DFT results

Crystal & System & Functional & Remark & Largest pinhole diameter after desorption of the least strongly bound molecule [Å] & Fractional coverage based on van der Waals radii & Largest gap diameter [Å] & Mean molecular height above the surface, measured to the topmost atom [Å] \\
\hline
amorphous Si$_3$N$_4$ with 4.3×10¹⁴ cm⁻² NH$_2$ and 4.3×10¹⁴ cm⁻² NH & full inhibitor layer of methanesulfonic acid (bound by MeSO3H + NH2* → CH3SO3* + NH3), A = 1.16 nm², θ = 3.4 molecules nm⁻² & r²SCAN+rVV10 & one patch of a glass that a learned potential made; the slab has a lower form & 4.8 & 0.76 & 2.8 & 2.9 \\